At the r²SCAN level, orthorhombic CaO6Ta2 (201) (against: InP) shows an ionization energy (IE) calculated with a semilocal XC functional of 6.80 eV and a semilocal electron affinity χ = E_vac − EC of 2.71 eV.
At the r²SCAN+rVV10 level, F2HIn (100) [Pnma] shows an ionization energy (IE) calculated with a semilocal XC functional of 7.44 eV and a semilocal electron affinity χ = E_vac − EC of 5.06 eV.